DFT results

FrRbAg2Te2 (P-3m1), +1.12% shear strain between [11-20] and [1-100] by r²SCAN → E_strained − E_unstrained 0.248 meV atom⁻¹, stress in shear 0.194 GPa
beryllium oxide (BeO) (P42/mnm), +2.4% biaxial strain in the (100) plane by GGA-PBEsol → E_strained − E_unstrained 10.07 meV atom⁻¹, direction-averaged in-plane stress σ_ip (positive for tension) 9.494 GPa
anatase titanium dioxide (I41/amd), +1.6% uniaxial strain along [001] by r²SCAN → E_strained − E_unstrained 1.065 meV atom⁻¹, uniaxial normal stress (compression negative) 1.866 GPa
Hg2SeTe (R3m), +3% biaxial strain in the (11-20) plane by PET-OMat-S (machine-learned potential) → E_strained − E_unstrained 11.82 meV atom⁻¹, direction-averaged in-plane stress σ_ip (positive for tension) 1.794 GPa